Calculated properties

Compound	Space group	System	Method	Result
rocksalt scandium monosulphide	Fm-3m, #225	W substituting for Sc, 1/16 substitution	vdW-DF3-opt1	density of states within about 0.4 eV of the Fermi level 0.537 states/eV per atom
CaBa5Si12	R3m, #160	middle pair	HSE06	density of states within about 0.4 eV of the Fermi level 0.465 states/eV per atom
Ta3Nb5N8	P-6m2	Mo substituting for Ta (site 1 of 2), 16.7% Mo	PBEsol	density of states within about 0.4 eV of the Fermi level 0.233 states/eV per atom
Fe3Pt2Pd3	P-4m2	Zn substituting for Pt (next to 4 Fe and 8 Pd), 12.5% Zn	vdW-DF-cx	density of states within about 0.4 eV of the Fermi level 0.883 states/eV per atom; spin polarisation near the Fermi level -50.20 %; net spin moment of the cell 41.51 μB; largest spin moment on one atom 2.973 μB
Co4Ir2TaTi	Pmm2, #25	neutral Co vacancy (site 2 of 4), calculated in a cell of 32 atoms	r²SCAN	density of states within about 0.4 eV of the Fermi level 0.702 states/eV per atom; spin polarisation near the Fermi level -55.13 %; net spin moment of the cell 15.99 μB; largest spin moment on one atom 1.351 μB
NbTi4N5	Fmmm, #69	-	r²SCAN	density of states within about 0.4 eV of the Fermi level 0.430 states/eV per atom
Al2GaPt4Y	R-3m, #166	neutral Y vacancy, calculated in a cell of 32 atoms	rev-vdW-DF2	density of states within about 0.4 eV of the Fermi level 0.338 states/eV per atom
SnSr2Ge2	P4/mbm, #127	neutral Sn vacancy, calculated in a cell of 30 atoms	SOGGA	density of states within about 0.4 eV of the Fermi level 0.526 states/eV per atom
ordered Ta1.5Nb1.5In	I4mm, #107	-	optB88-vdW	density of states within about 0.4 eV of the Fermi level 0.659 states/eV per atom; energy of mixing from Ta3In and Nb3In in the P4/mmm structure -11.02 meV/atom
ordered W0.25Mo1.75N	Pmm2, #25	neutral W antisite on the Mo site (site 7 of 7), calculated in a cell of 24 atoms	r²SCAN	density of states within about 0.4 eV of the Fermi level 0.581 states/eV per atom
YPtSi	Pnma	neutral Y interstitial, 24-atom cell	LDA	density of states within about 0.4 eV of the Fermi level 0.423 states/eV per atom
Al6ZnPdSr2	R-3, #148	-	r²SCAN	density of states within about 0.4 eV of the Fermi level 0.255 states/eV per atom